Computed values

Q: What does one-shot HSE06 on r²SCAN+rVV10 orbitals and geometries give for an unsupported r-HfO2(111) film (R3, 5 cation layers) (indexed on a 5.1 × 5.1 × 5.1 Å cell, 1×2 cell, with 1 × (O²⁻ added on the positive face and O²⁻ taken off on the negative face) per 88 Å² cell, faces named by its polarization as cut) (remark: not checked against measurements; the film left that phase as it relaxed, and what it became depends on the search)?
A: The excess energy per surface area (mean of both faces, relative to the crystal) is 0.807 J/m² and the energy relative to the bulk monoclinic (P21/c) phase is 432.8 meV per cation.